First-principles data

Within LAK on r2SCAN geometries, an O atom (bonded to 2 In and 1 Ga; 3.80 Å from the defect) at an O vacancy (charge 0; the missing O was bonded to 1 In and 2 Ga; nearest metals Ga at 1.7 Å, In at 2.0 Å, Ga at 2.1 Å, Ga at 3.0 Å and Zn at 3.3 Å) in amorphous InGaZnO4 cooled from the melt at 270 K/ps (remark: such values missed their lab check; a learned potential made the glass) is found to have a ¹⁷O C_Q of 3.71 MHz.